Computed values

compound & space group & theory & remark & result & experiment \\
\hline
CoCuHfS$_4$ & Imma & r2SCAN meta-GGA & - & bandgap pressure coefficient α$_P$ -9.1 meV/GPa; computed slope of E$_g$ versus the natural logarithm of volume 0.91 eV; computed volume deformation potential of the minimum direct band gap 2.40 eV; bulk modulus under hydrostatic loading 101 GPa & - \\
C6H16Br4N2Pb & P21/c & r²SCAN+rVV10 & - & bandgap pressure coefficient α$_P$ -43.7 meV/GPa; computed slope of E$_g$ versus the natural logarithm of volume 0.62 eV; computed volume deformation potential of the minimum direct band gap 0.62 eV; bulk modulus under hydrostatic loading 14.2 GPa & - \\
Cu2O & Fd-3m & r2SCAN meta-GGA & - & bandgap pressure coefficient α$_P$ 25.4 meV/GPa; computed slope of E$_g$ versus the natural logarithm of volume -1.49 eV; computed volume deformation potential of the minimum direct band gap -1.49 eV; bulk modulus under hydrostatic loading 58.7 GPa & Cu2O (Pn-3m): bulk modulus = 111.96 GPa (298 K, adiabatic) \\
Ba2CaCuMn2F14 & C2/c & r²SCAN+U & - & bandgap pressure coefficient α$_P$ -59.5 meV/GPa; computed slope of E$_g$ versus the natural logarithm of volume 3.54 eV; computed volume deformation potential of the minimum direct band gap 3.61 eV; d(log moment)/d(log volume) 0.04; bulk modulus under hydrostatic loading 59.5 GPa & - \\
BiPaS4 & C2/m & r²SCAN+rVV10 & - & bandgap pressure coefficient α$_P$ -68.5 meV/GPa; computed slope of E$_g$ versus the natural logarithm of volume 1.57 eV; computed volume deformation potential of the minimum direct band gap 1.32 eV; bulk modulus under hydrostatic loading 22.9 GPa & - \\
Ca$_4$OPSb & I4mm & r2SCAN meta-GGA & - & bandgap pressure coefficient α$_P$ -27.6 meV/GPa; computed slope of E$_g$ versus the natural logarithm of volume 1.53 eV; computed volume deformation potential of the minimum direct band gap 1.25 eV; bulk modulus under hydrostatic loading 55.4 GPa & - \\
BaBiIn & P3m1 & r²SCAN+rVV10 & - & bandgap pressure coefficient α$_P$ -39.6 meV/GPa; computed slope of E$_g$ versus the natural logarithm of volume 1.24 eV; computed volume deformation potential of the minimum direct band gap 0.53 eV; bulk modulus under hydrostatic loading 31.2 GPa & - \\
FeInLa$_3$S$_7$ & P6$_3$ & r2SCAN meta-GGA & - & bandgap pressure coefficient α$_P$ -12.1 meV/GPa; computed slope of E$_g$ versus the natural logarithm of volume 0.67 eV; computed volume deformation potential of the minimum direct band gap 0.14 eV; d(log moment)/d(log volume) 0.14; bulk modulus under hydrostatic loading 55.1 GPa & - \\
O$_3$SSr & P2$_1$/m & r2SCAN meta-GGA & - & bandgap pressure coefficient α$_P$ -16.2 meV/GPa; computed slope of E$_g$ versus the natural logarithm of volume 1.00 eV; computed volume deformation potential of the minimum direct band gap 0.90 eV; bulk modulus under hydrostatic loading 61.7 GPa & - \\
Ba$_4$CaCr$_4$Cu$_2$F$_{28}$ & C2 & r²SCAN+U & - & bandgap pressure coefficient α$_P$ 1.2 meV/GPa; computed slope of E$_g$ versus the natural logarithm of volume -0.06 eV; computed volume deformation potential of the minimum direct band gap -0.20 eV; d(log moment)/d(log volume) -0.29; bulk modulus under hydrostatic loading 48.7 GPa & - \\
CsCrAs2O7 & P21/c, monoclinic & r²SCAN+U & - & bandgap pressure coefficient α$_P$ 44.1 meV/GPa; computed slope of E$_g$ versus the natural logarithm of volume -2.53 eV; computed volume deformation potential of the minimum direct band gap -2.52 eV; d(log moment)/d(log volume) 0.04; bulk modulus under hydrostatic loading 57.4 GPa & - \\
C$_{20}$H$_{10}$O$_{18}$Sm$_2$ & P-1 & r²SCAN+rVV10 & 4f levels left out & bandgap pressure coefficient α$_P$ 30.7 meV/GPa; computed slope of E$_g$ versus the natural logarithm of volume -1.37 eV; computed volume deformation potential of the minimum direct band gap -1.62 eV; bulk modulus under hydrostatic loading 44.7 GPa & - \\
Sr8Fe2Ru2O13 & C2/m & r²SCAN+U & - & bandgap pressure coefficient α$_P$ -1.3 meV/GPa; computed slope of E$_g$ versus the natural logarithm of volume 0.13 eV; computed volume deformation potential of the minimum direct band gap 0.08 eV; d(log moment)/d(log volume) 0.25; bulk modulus under hydrostatic loading 101 GPa & - \\
ordered Mg$_{0.5}$Zn$_{0.5}$S & Pmn2$_1$ & r2SCAN meta-GGA & - & bandgap pressure coefficient α$_P$ 70.4 meV/GPa; computed slope of E$_g$ versus the natural logarithm of volume -4.79 eV; computed volume deformation potential of the minimum direct band gap -4.79 eV; bulk modulus under hydrostatic loading 68.1 GPa & - \\
Ba(OH)Br·2H$_2$O & P4/nmm & r²SCAN+rVV10 & - & bandgap pressure coefficient α$_P$ -47.4 meV/GPa; computed slope of E$_g$ versus the natural logarithm of volume 1.40 eV; computed volume deformation potential of the minimum direct band gap 1.36 eV; bulk modulus under hydrostatic loading 29.6 GPa & - \\
BaHf$_4$N$_6$ & Cmcm & r2SCAN meta-GGA & - & bandgap pressure coefficient α$_P$ -16.0 meV/GPa; computed slope of E$_g$ versus the natural logarithm of volume 3.07 eV; computed volume deformation potential of the minimum direct band gap 3.07 eV; bulk modulus under hydrostatic loading 192 GPa & - \\
Rb$_2$S$_2$ & Immm & r²SCAN+rVV10 & - & bandgap pressure coefficient α$_P$ 22.3 meV/GPa; computed slope of E$_g$ versus the natural logarithm of volume -0.38 eV; computed volume deformation potential of the minimum direct band gap -0.64 eV; bulk modulus under hydrostatic loading 17.1 GPa & - \\
BaPtIrO6 & P312 & r2SCAN meta-GGA & - & bandgap pressure coefficient α$_P$ -4.3 meV/GPa; computed slope of E$_g$ versus the natural logarithm of volume 0.41 eV; d(log moment)/d(log volume) 0.13; bulk modulus under hydrostatic loading 94.6 GPa & - \\
Be$_2$N$_2$Sr & I4/mcm & r2SCAN meta-GGA & - & bandgap pressure coefficient α$_P$ 52.2 meV/GPa; computed slope of E$_g$ versus the natural logarithm of volume -5.10 eV; computed volume deformation potential of the minimum direct band gap -4.79 eV; bulk modulus under hydrostatic loading 97.7 GPa & - \\
Cs2MnO4 & Pnma & r²SCAN+U & - & bandgap pressure coefficient α$_P$ -16.6 meV/GPa; computed slope of E$_g$ versus the natural logarithm of volume 0.43 eV; computed volume deformation potential of the minimum direct band gap 0.43 eV; d(log moment)/d(log volume) 0.09; bulk modulus under hydrostatic loading 25.6 GPa & - \\
Sr4OF6 & P42/nmc & r2SCAN meta-GGA & - & bandgap pressure coefficient α$_P$ 54.5 meV/GPa; computed slope of E$_g$ versus the natural logarithm of volume -3.82 eV; computed volume deformation potential of the minimum direct band gap -3.82 eV; bulk modulus under hydrostatic loading 70.2 GPa & - \\
ordered In$_{0.5}$Al$_{0.5}$P & I-42d & r2SCAN meta-GGA & - & bandgap pressure coefficient α$_P$ -19.0 meV/GPa; computed slope of E$_g$ versus the natural logarithm of volume 1.50 eV; computed volume deformation potential of the minimum direct band gap 1.50 eV; bulk modulus under hydrostatic loading 79.3 GPa & - \\
ordered Cd$_{0.8}$Zn$_{0.2}$O & I4 & r2SCAN meta-GGA & - & bandgap pressure coefficient α$_P$ 18.2 meV/GPa; computed slope of E$_g$ versus the natural logarithm of volume -2.62 eV; bulk modulus under hydrostatic loading 144 GPa & - \\
KSb(PO4)2 & R-3 & r2SCAN meta-GGA & - & bandgap pressure coefficient α$_P$ 1.7 meV/GPa; computed slope of E$_g$ versus the natural logarithm of volume -0.04 eV; computed volume deformation potential of the minimum direct band gap -0.63 eV; bulk modulus under hydrostatic loading 22.6 GPa & - \\
ordered Mg$_{0.5}$Hg$_{0.5}$S & Cm & r2SCAN meta-GGA & - & bandgap pressure coefficient α$_P$ 43.5 meV/GPa; computed slope of E$_g$ versus the natural logarithm of volume -2.54 eV; computed volume deformation potential of the minimum direct band gap -2.54 eV; bulk modulus under hydrostatic loading 58.5 GPa & - \\
Cl$_9$K$_3$Mo$_2$ & P6$_3$/m & r²SCAN+U+rVV10 & - & bandgap pressure coefficient α$_P$ -70.1 meV/GPa; computed slope of E$_g$ versus the natural logarithm of volume 1.13 eV; computed volume deformation potential of the minimum direct band gap 1.13 eV; d(log moment)/d(log volume) 0.12; bulk modulus under hydrostatic loading 16.2 GPa & - \\
AgBa$_2$Bi & Fm-3m & r²SCAN+rVV10 & - & bandgap pressure coefficient α$_P$ -25.7 meV/GPa; computed slope of E$_g$ versus the natural logarithm of volume 0.80 eV; computed volume deformation potential of the minimum direct band gap 0.86 eV; bulk modulus under hydrostatic loading 31.2 GPa & - \\
O$_{15}$Pb$_5$Ti$_3$Zr$_2$ & Pmm2 & r2SCAN meta-GGA & - & bandgap pressure coefficient α$_P$ -17.1 meV/GPa; computed slope of E$_g$ versus the natural logarithm of volume 1.36 eV; computed volume deformation potential of the minimum direct band gap 1.31 eV; bulk modulus under hydrostatic loading 79.3 GPa & - \\
Ba$_2$CuO$_4$Zn & P4/mmm & r2SCAN meta-GGA & - & bandgap pressure coefficient α$_P$ 6.3 meV/GPa; computed slope of E$_g$ versus the natural logarithm of volume -0.45 eV; computed volume deformation potential of the minimum direct band gap -0.53 eV; d(log moment)/d(log volume) 0.14; bulk modulus under hydrostatic loading 72.4 GPa & - \\
AlCo$_2$SbTa$_2$ & I-42d & r2SCAN meta-GGA & - & bandgap pressure coefficient α$_P$ 2.4 meV/GPa; computed slope of E$_g$ versus the natural logarithm of volume -0.44 eV; computed volume deformation potential of the minimum direct band gap -0.44 eV; bulk modulus under hydrostatic loading 184 GPa & - \\
YCuO3 & Pnma & r2SCAN meta-GGA & - & bandgap pressure coefficient α$_P$ -5.1 meV/GPa; computed slope of E$_g$ versus the natural logarithm of volume 0.66 eV; bulk modulus under hydrostatic loading 129 GPa & - \\
Hf2Se3S & Pmn21 & r²SCAN+rVV10 & - & bandgap pressure coefficient α$_P$ -66.5 meV/GPa; computed slope of E$_g$ versus the natural logarithm of volume 1.83 eV; computed volume deformation potential of the minimum direct band gap 2.22 eV; bulk modulus under hydrostatic loading 27.5 GPa & - \\